Computed values

## Si(110)–LaSi interface
r2SCAN with HSE06 band edges results
barrier height ΦBn: 0.512 eV
barrier height ΦBp: 0.607 eV

## NbIr₃(110) grown on BeTe(110)
r2SCAN+rVV10 results
smallest cross-interface atomic separation: 2.16 Å
interface dipole: 0.708 eV

## O1 Th8 [Fm-3m, cubic]
r²SCAN results
formation energy from the elements: -0.6 eV per atom

## Mo₂B(001) grown on Si(100)
r2SCAN+rVV10 results
smallest cross-interface atomic separation: 2.55 Å
interface dipole: 0.309 eV